At the AM05 level, BiSbO4 in P1 (remark: doubtful: it includes the strain energy of another functional's geometry) shows a ΔE_mix vs. C2/c BiO2 and C2/c SbO2 of -3.104 meV atom⁻¹.